Simulation summary

| Crystal | System | Method | Smallest-magnitude principal value of the ¹⁷O hyperfine tensor [MHz] | ¹⁷O A-tensor eigenvalue of intermediate magnitude [MHz] | ¹⁷O principal hyperfine coupling constant (largest in magnitude) [MHz] | Core contribution to the ¹⁷O Fermi contact term [MHz] |
|---|---|---|---|---|---|---|
| m-hafnium dioxide | tin atom occupying a hafnium lattice site complexed with a native oxygen interstitial, charge +1, spin 1/2, about C1 symmetry, nucleus: O with 3 Hf at 2.03 to 2.11 Å, 4.65 Å from the atom with the most spin | HSE | -0.35 | -0.60 | -7.93 | 2.06 |
| monoclinic zirconium oxide | carbon atom occupying an oxygen lattice site complexed with a nitrogen atom occupying an oxygen lattice site, charge +2, spin 1/2, on the O site with 3 Zr at a mean 2.09 Å and the O site with 3 Zr at a mean 2.09 Å, about C1 symmetry, nucleus: O with 4 Zr at 2.12 to 2.37 Å, 3.53 Å from the atom with the most spin | HSE | -3.56 | -3.61 | -8.24 | 1.04 |